We ran r2SCAN on B replacing F in CaF2 (space group Fm-3m, No. 225) (remark: this charge state isn't settled) and found that its nearest-neighbour distance d_NN of B (neighbour: F), charge +4 is 1.39 Å, its off-centre displacement of the B atom at charge +4 is 0.67 Å, its nearest-neighbour distance d_NN of B (neighbour: F), charge +2 is 1.52 Å, its off-centre displacement of the B atom at charge +2 is 0.47 Å, its nearest-neighbour distance d_NN of B (neighbour: F), charge +1 is 1.41 Å and its off-centre displacement of the B atom at charge +1 is 0.53 Å.